Computed values

* free-standing (010) slab of antipolar orthorhombic (Pbca) HfO₂ with 6 cation layers, H₂O adsorbed on both surfaces at 5 per 50 Å² each, indexed to lattice parameters 10.0, 5.2 and 5.0 Å: r2SCAN+rVV10 (remark: not checked against measurements) expansion (+) or contraction (−) of the 1–2 cation layer spacing relative to bulk (numbering starts at the outermost layer, both faces averaged) 0.6 %, expansion (+) or contraction (−) of the 2–3 cation layer spacing relative to bulk (numbering starts at the outermost layer, both faces averaged) 0.0 %, expansion (+) or contraction (−) of the 3–4 cation layer spacing relative to bulk (numbering starts at the outermost layer, both faces averaged) 0.0 %
* Ca-Nb codoped zincblende GaN with 4.17% and 2.08% of the cations replaced, respectively, fully relaxed Ga₄₅Ca₂NbN₄₈ supercell, one special quasi-random structure: DFT (LDA) (remark: not checked against measurements) lattice parameter a 4.493 Å
* gas-phase ion-pair formation e⁻ + MoCl4(OMe) → MoCl3(OMe)⁺ + Cl⁻ + e⁻: B2GP-PLYP-D3(BJ)//ωB97X-D3(BJ) (remark: not checked against measurements) thermodynamic energy threshold E_thr at 0 K 6.86 eV
* CoSi (cobalt monosilicide) (space group P2₁3), Zr_Co: RPBE + defect scattering theory (remark: not checked against measurements; only the initial slope, as a whole at.% may add far less; may not be converged with the cell's size; it's magnetic in only some functionals) residual resistivity per atomic percent in the dilute limit 2760 μΩ cm per at.%
* gaseous W(C6H6)(CO)3, name: (benzene)tricarbonyltungsten: r2SCAN-D4//ωB97X-D3(BJ) (remark: not checked against measurements) ionisation energy (vertical) 7.51 eV, AIE 7.41 eV, electron affinity E(optimized neutral) − E(optimized anion) 0.62 eV, vertical detachment energy (VDE) of the anion 1.10 eV
* CoCp(CO)2 adsorbed on bare monoclinic ZrO2(-111), associative (non-dissociative) adsorption at 0.75 nm⁻²: r2SCAN+rVV10 E_def(surface) 1.77 eV, E_def(adsorbate) 2.13 eV, interaction energy between the deformed adsorbate and the deformed surface -5.43 eV, adsorption energy contribution from nonlocal vdW correlation -0.64 eV
* pristine TiN(100), reaction SiMe3(NHSiMe3) → C6H18NSi2* + H* (by C-H scission, with the H going to the surface's N; SiMe3(NHSiMe3) = hexamethyldisilazane), supercell area 1.16 nm², p_gas = 10 Pa: transition-state theory on optB88-vdW//r2SCAN+rVV10 (remark: r2SCAN+rVV10 missed its lab check on sticking probabilities; with estimated vibrations) log10 of the surface reaction rate constant relative to the adsorbed state, k in s⁻¹, T = 250 °C 1.0
* gaseous InH2(OEt): PBE0-D3(BJ) permanent electric dipole moment 1.55 D, HOMO level -7.35 eV, computed ε_LUMO − ε_HOMO 5.80 eV, ZPE correction to the electronic energy 213.7 kJ mol⁻¹, S°(298 K) 352 J/(mol K), ω of the strongest IR band (harmonic) 531 cm-1
* gallium zinc oxide (amorphous, 5 Ga per 1 Zn), Zn atom (bonded to 4 O; 3.34 Å from the defect) at an O vacancy holding one H (charge +1; as H on metal; the missing O was bonded to 3 Ga; nearest metals Ga at 2.0 Å, Ga at 2.4 Å, Ga at 2.5 Å, Ga at 3.1 Å and Zn at 3.5 Å): LAK on r2SCAN geometries (remark: such values missed their lab check; a learned potential made the glass) ⁶⁷Zn quadrupole coupling constant (C_Q) 39.1 MHz
* InGaZnO4 (R3m) with W on 11.1% of the In sites (1.4×10²¹ cm⁻³), crystal with Ga and Zn in separate layers, periodic array of neutral dopants, at the undoped r2SCAN lattice, site symmetry m, no spin-orbit coupling: LAK on r2SCAN geometries (remark: the same calculation in HSE06 missed its lab check; the mass is rough, as the band is strongly mixed; dopant states pin the Fermi level, so the carrier count is an estimate) electron Drude effective mass 0.401 m_e, unscreened plasma frequency 1.28 eV
* dissociation step *Mo(CH₂CHCH₂)(CO) → *Mo(CO) + *CH₂CHCH₂ on the (111) facet of Mo: RPBE//rev-vdW-DF2 (remark: the saddle has no imaginary mode on a rigid slab; DFT didn't follow the whole path) barrier height from the adsorbed reactant to the transition state 0.82 eV
* H diffusion into the Ir(111) surface, H overlayer of areal density 15.5 nm⁻² (9 atoms per cell), most weakly held atom penetrating from its optimal site on the surface to its optimal site no more than 2.15 Å beneath it, remainder left adsorbed: rev-vdW-DF2 (remark: not checked against measurements; a lower route may have been missed; rough, as the saddle is mainly a motion of other atoms) barrier zero-point correction ΔZPE -0.06 eV, pre-exp. factor (300 °C) 7.1e+12 s⁻¹